DFT results

orthorhombic Ra$_2$Pa$_2$O$_7$ (Imma, no. 74) | DFT-r2SCAN | shear modulus: 50 GPa | Young's modulus: 131 GPa
MnTh2N3 (Immm), (105) surface | r²SCAN+rVV10 | surface energy γ: 1.72 J/m²
monoclinic SrSnSiO$_5$ (C2/c, no. 15) | DFT-HSE06 | static relative permittivity: 12.0
Ba6Al2TeO12 (Fmmm) | r²SCAN+rVV10 | volume per atom: 15.1 Å3/atom
trigonal Sr$_5$Ir$_2$O$_9$ (P321, no. 150) | DFT-r2SCAN | shear modulus: 42 GPa | Young's modulus: 111 GPa
orthorhombic RbY$_2$CuS$_4$ (Cmcm, no. 63) | DFT-r2SCAN | crystallographic density D$_x$: 4.04 g/cm3 | energy above the convex hull of competing phases: -24 meV atom⁻¹ | E$_{coh}$ per atom: 5.00 eV atom⁻¹
Cr4ReB3 (I4/mcm) | DFT-r2SCAN | net magnetic moment μ: 0.00 Bohr magnetons per atom
Ba5Ru2O9(O2) (C2/c) | r²SCAN+rVV10 | maximum local magnetic moment: 1.41 μB | J$_s$: 0.00 T | energy gain of the FM state over the most stable alternative spin configuration: -38 meV per magnetic atom